Ba7AgSb2O2 (I4/mmm) by r2SCAN+rVV10 -> mean Bader charge (Ba) 1.24 e, mean Bader charge (Ag) -1.85 e, mean Bader charge (Sb) -1.91 e, mean Bader charge (O) -1.49 e
Ba6Bi3P (P2_1/c) by r2SCAN+rVV10 -> elastic constant (C46) -0.7 GPa
PtTi3Te6 (R-3) by r2SCAN (remark: metallic, and in good metals electrons carry most of the heat) -> bulk over shear modulus 1.92, longitudinal sound speed 3.56 km/s, transverse sound speed 1.97 km/s, mean sound speed 2.20 km/s, Debye temperature 224 K, minimum lattice thermal conductivity 0.49 W/(m K)
Na2Cd(PO4)F (Pnma) by r2SCAN -> field gradient Vzz (Na) 0.63 ×10²¹ V/m², field gradient's asymmetry (Na) 0.57, quadrupole coupling size (Na) 1.57 MHz, highest NQR line (Na) 0.828 MHz, field gradient Vzz (Cd) 3.21 ×10²¹ V/m², field gradient's asymmetry (Cd) 0.86
ZnMn2Cl6 (C2/c) by r2SCAN+U+rVV10 -> mean Bader basin volume (Zn) 12.5 Å³, mean Bader basin volume (Mn) 11.7 Å³, mean Bader basin volume (Cl) 28.3 Å³
ordered Pd3Sn0.75Ge0.25 (P4/mmm) by r2SCAN -> absorption of a small sphere in water (400 to 700 nm) 12 μm²/μm³, absorption of a small sphere in water (700 to 1350 nm) 2.4 μm²/μm³
ScRu4Sn6 (I-42m) by r2SCAN -> resistivity times mean free path along worst axis 40.9 ×10⁻¹⁶ Ω m²
Mg2Ni3Ga (R-3m) by r2SCAN -> shear modulus 70.4 GPa, Young's modulus 178 GPa, Poisson ratio 0.26, density 6.02 g/cm³, hydrostatic bulk modulus 126 GPa, universal anisotropy index 0.25